Q: What does DFT-PBEsol give for monoclinic silver cadmium indium selenide (AgCdInSe3) (space group Cc, no. 9)?
A: The enthalpy of formation is -0.42 eV/atom.

Q: What does DFT (r2SCAN) give for tetragonal intermetallic Mg2ZrCu (space group I4/mmm, no. 139)?
A: The enthalpy of formation is -0.09 eV/atom.

Task: estimate the optB88-vdW result for trigonal hafnium tantalum selenide (HfTaSe4) (space group P-3m1, no. 164).
Answer: enthalpy of formation -1.08 eV/atom

Q: What does hybrid DFT (HSE06) give for Li3GaH6 (space group C2/m) (remark: doubtful: it includes the strain energy of another functional's geometry)?
A: The enthalpy of formation is -0.16 eV/atom.

Q: What does DFT-PBEsol give for orthorhombic Mo3NP (space group Cmcm, no. 63)?
A: The enthalpy of formation is -0.45 eV/atom.

Task: estimate the PET-MAD-S 1.6 (machine-learned potential) result for tetragonal intermetallic Sc4Ru3Pd (space group I4/mmm, no. 139).
Answer: enthalpy of formation -0.74 eV/atom

Q: What does SevenNet-0 (machine-learned potential) give for orthorhombic HCdOF (space group Pmn21, no. 31)?
A: The enthalpy of formation is -1.54 eV/atom.

Q: What does PET-OMat-S (machine-learned potential) give for monoclinic Ge4Sn2Te3Se3 (space group C2/m, no. 12)?
A: The enthalpy of formation is -0.20 eV/atom.

Task: estimate the DFT-PBEsol result for cubic intermetallic Co3Ga (space group Fm-3m, no. 225).
Answer: enthalpy of formation -0.11 eV/atom

Task: estimate the r2SCAN+rVV10 result for Nb5Se2 (space group I4/mmm) (remark: doubtful: it includes the strain energy of another functional's geometry).
Answer: enthalpy of formation -0.51 eV/atom

Task: estimate the hybrid DFT (HSE06) result for tetragonal intermetallic LiNi2Al (space group P4/mmm, no. 123).
Answer: enthalpy of formation -0.36 eV/atom

Task: estimate the DFT (LDA) result for tetragonal Ca2OSe (space group P4/nmm, no. 129) (remark: doubtful: it includes the strain energy of another functional's geometry).
Answer: enthalpy of formation -2.64 eV/atom

Task: estimate the MACE-MPA-0 (machine-learned potential) result for cubic silver barium cobalt hydride (AgBaCoH6) (space group F-43m, no. 216).
Answer: enthalpy of formation -0.18 eV/atom

Q: What does MS0 give for tetragonal Al2InVBa2S8 (space group P-42m, no. 111) (remark: doubtful: it includes the strain energy of another functional's geometry)?
A: The enthalpy of formation is -1.52 eV/atom.

Q: What does r2SCAN+rVV10 give for Ba2MgZnN (space group P4/mmm)?
A: The enthalpy of formation is -0.34 eV/atom.

Task: estimate the MS-PBEl result for tetragonal platinum sulfide (Pt4S) (space group P-421c, no. 114).
Answer: enthalpy of formation 0.23 eV/atom